First-principles data

With PBEsol ΔSCF on r2SCAN+rVV10 geometries, we obtain for a Hf atom (bonded to 4 Cl, and to Al of the surface) of intact adsorbed HfCl4 on pristine RuAl (110) facet (adsorbate coverage of 1.00 per nm²) (remark: not checked against measurements; at best metastable, as a reacted form is lower; less sure for a transition metal in a compound) a core-level Hf 4f7/2 binding-energy shift (relative to Hf bonded to 4 Cl in gaseous HfCl4, after adding the adsorbate-free surface's work function) of -3.69 eV.

Calculations on the reaction Ru(acac)2(CO)2(g) + 6 H2O(g) → Ru(s) + 12 CO(g) + 13 H2(g) (acac: acetylacetonate) with rev-vdW-DF2 (remark: this method missed its lab check, putting depositions too far uphill) yield an electronic reaction energy of 18.61 eV, a reaction free energy with each gas at 1 bar (200 °C) of 3.61 eV, a reaction free energy with each gas at 1 bar (300 °C) of 1.15 eV and a reaction free energy with each gas at 1 bar (400 °C) of -1.32 eV.